Computed values

DFT-LDA gives Bi substituting for Ge (site 5 of 5) in SiGe5N8 (space group Pm) (1 in 10) a computed max. energy gap near E$_F$ of 0.841 eV and a computed HOMO-LUMO gap of 0.000 eV.